First-principles data

formula & case & functional & remark & ETS − E(gas-phase reactant) [eV] \\
\hline
the reaction CH3CH2OH* → CH3CH2O* + H* on Ru(0001) precovered with 1.9 chd per nm² & 1.59 nm² cell, chd: 1,3-cyclohexadiene & rev-vdW-DF2 & this method missed its lab check on clean surfaces' barriers; any barrier to entering the layer is left out & -0.13 \\
the reaction (CH3)2NNH2* → N(CH3)2* + NH2* on Ir(111) precovered with 1.9 (MeCp) per nm² & 1.61 nm² cell & optB88-vdW//rev-vdW-DF2 & the same calculation in rev-vdW-DF2 missed its lab check on clean surfaces' barriers; any barrier to entering the layer is left out & -1.14 \\